lanthanum indium oxide (space group #194) | DFT-HSE06 | calculated lowest direct bandgap: 3.977 eV
MgPt2 (space group #141), zinc atom occupying a magnesium lattice site, 1/8 substitution | DFT (LDA) (remark: doubtful: it includes the strain energy of another functional's geometry) | energy of substitution: 0.78 eV
MgHf2Ni4Al (space group #164) | MACE-MPA-0 (machine-learned potential) | ΔH_f: -0.50 eV atom⁻¹
ZnPb3Se4 (space group #221) | optB88-vdW (remark: doubtful: it includes the strain energy of another functional's geometry) | energy of mixing ΔE_mix (reference states: PbSe and ZnSe, both in space group Fm-3m): 94.61 meV per atom